First-principles data

crystal  symmetry  theory  remark  magnetic moment [μ_B/atom]
B3AsO6  R3  r2SCAN meta-GGA  -  0.00
LiBe2BO4  Pmn2_1  r2SCAN meta-GGA  -  0.00
Ba4CaGe  R-3m  r2SCAN meta-GGA  -  0.00
Al2B  P-6m2  r2SCAN meta-GGA  -  0.00
Zn2O  P6_3mc  r2SCAN meta-GGA  -  0.00
MgCdSi  Pnma  r2SCAN meta-GGA  -  0.00
ZrCoNi2P  Pmm2  r2SCAN+rVV10  the magnetic order is undecided  0.48
HfV6Te8  P-3m1  r2SCAN+rVV10  -  0.00